We ran LDA+U on a nanosheet of UNI (No. 129) (1-layer) and found that its IP is 5.0 eV.